Simulation summary

Crystal; Space group; System; Method; Density of states within about 0.4 eV of the Fermi level [states/eV per atom]
PtSSe; P3m1; P3m1 order with 60% unlike pairs; r²SCAN; 0.157